Simulation summary

crystal  space group  case  functional  remark  result  experiment
Si₃As₄  P4̄3m  -  DFT-r2SCAN  -  Poisson's ratio from the Hill-averaged bulk and shear moduli 0.215; isotropic aggregate V_P 5.511 km s⁻¹; polycrystalline transverse sound velocity 3.321 km s⁻¹; Debye temperature derived from elastic moduli 392.6 K  -
W₃Pt  Pm3̄n  -  DFT-HSE06  -  Poisson's ratio from the Hill-averaged bulk and shear moduli 0.364; isotropic aggregate V_P 4.784 km s⁻¹; polycrystalline transverse sound velocity 2.213 km s⁻¹; Debye temperature derived from elastic moduli 297.2 K  -
MoFeIr₂  Pmmm  -  DFT-PBEsol  not the ground state  Poisson's ratio from the Hill-averaged bulk and shear moduli 0.269; isotropic aggregate V_P 5.665 km s⁻¹; polycrystalline transverse sound velocity 3.183 km s⁻¹; Debye temperature derived from elastic moduli 441.1 K  -
NaVN2  Fd-3m  -  DFT-PBEsol  -  Poisson's ratio from the Hill-averaged bulk and shear moduli 0.425; isotropic aggregate V_P 7.319 km s⁻¹  -
double perovskite Sr₂TiMoO₆  Fm3̄m  -  DFT-PBEsol  -  Poisson's ratio from the Hill-averaged bulk and shear moduli 0.272; isotropic aggregate V_P 7.587 km s⁻¹; polycrystalline transverse sound velocity 4.245 km s⁻¹; Debye temperature derived from elastic moduli 613.5 K  -
Zr7AlN2  Fm-3m  -  DFT-r2SCAN  -  Poisson's ratio from the Hill-averaged bulk and shear moduli 0.311; isotropic aggregate V_P 6.046 km s⁻¹; polycrystalline transverse sound velocity 3.169 km s⁻¹; Debye temperature derived from elastic moduli 399.4 K  -
LaPt₄Ag  F4̄3m  -  DFT-HSE06  -  Poisson's ratio from the Hill-averaged bulk and shear moduli 0.319; isotropic aggregate V_P 4.109 km s⁻¹; polycrystalline transverse sound velocity 2.118 km s⁻¹; Debye temperature derived from elastic moduli 267.2 K  -
Ca2MgSO6  Fm-3m  -  DFT-PBEsol  -  Poisson's ratio from the Hill-averaged bulk and shear moduli 0.236; isotropic aggregate V_P 8.714 km s⁻¹; polycrystalline transverse sound velocity 5.120 km s⁻¹; Debye temperature derived from elastic moduli 788.6 K  -
Tl₂SnBr₆  Fm3̄m  -  DFT-PBEsol  -  Poisson's ratio from the Hill-averaged bulk and shear moduli 0.287; isotropic aggregate V_P 2.454 km s⁻¹; polycrystalline transverse sound velocity 1.342 km s⁻¹; Debye temperature derived from elastic moduli 142.2 K  -
ordered KCd₀.₅Zn₀.₅F₃  Fm3̄m  on the lattice of Rb2CdZnF6  DFT-PBEsol  -  Poisson's ratio from the Hill-averaged bulk and shear moduli 0.330; isotropic aggregate V_P 4.877 km s⁻¹; polycrystalline transverse sound velocity 2.459 km s⁻¹; Debye temperature derived from elastic moduli 330.3 K  -
TiMnIrSn  F4̄3m  -  BLYP  -  Poisson's ratio from the Hill-averaged bulk and shear moduli 0.308; isotropic aggregate V_P 5.093 km s⁻¹; polycrystalline transverse sound velocity 2.684 km s⁻¹; Debye temperature derived from elastic moduli 355.1 K  -
vacancy-ordered double perovskite Rb₂SeBr₆  -  -  DFT-PBEsol  -  Poisson's ratio from the Hill-averaged bulk and shear moduli 0.276; isotropic aggregate V_P 2.353 km s⁻¹; polycrystalline transverse sound velocity 1.309 km s⁻¹; Debye temperature derived from elastic moduli 136.9 K  -
NbRh₄Al  F4̄3m  on the lattice of NbCo4Al  DFT-r2SCAN  -  Poisson's ratio from the Hill-averaged bulk and shear moduli 0.369; isotropic aggregate V_P 8.421 km s⁻¹; polycrystalline transverse sound velocity 3.833 km s⁻¹; Debye temperature derived from elastic moduli 563.9 K  -
Ni₂SiSe₄  Fd3̄m  -  optPBE-vdW  -  Poisson's ratio from the Hill-averaged bulk and shear moduli 0.390  -
Sr₃CdO₄  Pm3̄m  -  DFT-PBEsol  -  Poisson's ratio from the Hill-averaged bulk and shear moduli 0.254; isotropic aggregate V_P 5.606 km s⁻¹; polycrystalline transverse sound velocity 3.221 km s⁻¹; Debye temperature derived from elastic moduli 423.1 K  -
Rb2MgHgF6  Fm-3m  -  vdW-DF-cx  -  Poisson's ratio from the Hill-averaged bulk and shear moduli 0.309; isotropic aggregate V_P 4.242 km s⁻¹; polycrystalline transverse sound velocity 2.232 km s⁻¹; Debye temperature derived from elastic moduli 293.9 K  -
Pt₂TeSe₆  P3̄1m  -  DFT-PBEsol  -  Poisson's ratio from the Hill-averaged bulk and shear moduli 0.301; isotropic aggregate V_P 3.312 km s⁻¹; polycrystalline transverse sound velocity 1.766 km s⁻¹; Debye temperature derived from elastic moduli 211.6 K  -
RhAg₇  Fm3̄m  -  MACE-MPA-0 (machine-learned potential)  -  Poisson's ratio from the Hill-averaged bulk and shear moduli 0.344; isotropic aggregate V_P 3.753 km s⁻¹; polycrystalline transverse sound velocity 1.831 km s⁻¹; Debye temperature derived from elastic moduli 236.2 K  -
Cs2KMoCl6  Fm-3m  -  DFT-HSE06  -  Poisson's ratio from the Hill-averaged bulk and shear moduli 0.301; isotropic aggregate V_P 3.072 km s⁻¹; polycrystalline transverse sound velocity 1.640 km s⁻¹; Debye temperature derived from elastic moduli 170.9 K  -
YNiSb  F-43m  -  DFT-r2SCAN  -  Poisson's ratio from the Hill-averaged bulk and shear moduli 0.243; isotropic aggregate V_P 5.042 km s⁻¹; polycrystalline transverse sound velocity 2.938 km s⁻¹; Debye temperature derived from elastic moduli 350.8 K  -
L12 HfPt₃  Pm3̄m  -  DFT-HSE06  -  Poisson's ratio from the Hill-averaged bulk and shear moduli 0.286; isotropic aggregate V_P 4.597 km s⁻¹; polycrystalline transverse sound velocity 2.515 km s⁻¹; Debye temperature derived from elastic moduli 331.2 K  -
WNi₇  P6̄m2  -  DFT-HSE06  -  Poisson's ratio from the Hill-averaged bulk and shear moduli 0.339; isotropic aggregate V_P 5.626 km s⁻¹; polycrystalline transverse sound velocity 2.776 km s⁻¹; Debye temperature derived from elastic moduli 417.1 K  -
La₄NbAs₂Te  P2/m  -  DFT-HSE06  -  Poisson's ratio from the Hill-averaged bulk and shear moduli 0.308; isotropic aggregate V_P 3.813 km s⁻¹; polycrystalline transverse sound velocity 2.007 km s⁻¹; Debye temperature derived from elastic moduli 213.3 K  -
MgZr3N4  Pm-3m  -  DFT-HSE06  -  Poisson's ratio from the Hill-averaged bulk and shear moduli 0.217; isotropic aggregate V_P 8.743 km s⁻¹; polycrystalline transverse sound velocity 5.254 km s⁻¹; Debye temperature derived from elastic moduli 765.8 K  -
TiMnIrGe  F-43m  -  DFT-HSE06  -  Poisson's ratio from the Hill-averaged bulk and shear moduli 0.262; isotropic aggregate V_P 6.087 km s⁻¹; polycrystalline transverse sound velocity 3.456 km s⁻¹; Debye temperature derived from elastic moduli 483.8 K  -
K₂HfPoO₆  Fm3̄m  -  DFT-r2SCAN  -  Poisson's ratio from the Hill-averaged bulk and shear moduli 0.221; isotropic aggregate V_P 6.582 km s⁻¹; polycrystalline transverse sound velocity 3.938 km s⁻¹; Debye temperature derived from elastic moduli 541.5 K  -
TiNb₄Mo  F4̄3m  -  DFT-PBEsol  -  Poisson's ratio from the Hill-averaged bulk and shear moduli 0.372; isotropic aggregate V_P 5.473 km s⁻¹; polycrystalline transverse sound velocity 2.469 km s⁻¹; Debye temperature derived from elastic moduli 317.9 K  -
Ta₅WCo₆  Immm  -  DFT-r2SCAN  -  Poisson's ratio from the Hill-averaged bulk and shear moduli 0.397; isotropic aggregate V_P 4.709 km s⁻¹; polycrystalline transverse sound velocity 1.946 km s⁻¹; Debye temperature derived from elastic moduli 273.5 K  -
Ca₆Sc₂O  Fm3̄m  -  DFT-r2SCAN  -  Poisson's ratio from the Hill-averaged bulk and shear moduli 0.344  -
Cs₂PdH₆  Fm3̄m  -  DFT-PBEsol  -  Poisson's ratio from the Hill-averaged bulk and shear moduli 0.318; isotropic aggregate V_P 2.402 km s⁻¹; polycrystalline transverse sound velocity 1.240 km s⁻¹; Debye temperature derived from elastic moduli 153.7 K  -
face-centered cubic argon  -  -  rVV10  -  Poisson's ratio from the Hill-averaged bulk and shear moduli 0.283  Poisson's ratio 0.25 (solid, 0 K, sonic)
potassium magnesium trichloride (KMgCl₃)  Pm3̄m  -  DFT-r2SCAN  -  Poisson's ratio from the Hill-averaged bulk and shear moduli 0.252; isotropic aggregate V_P 5.288 km s⁻¹; polycrystalline transverse sound velocity 3.045 km s⁻¹; Debye temperature derived from elastic moduli 346.6 K  -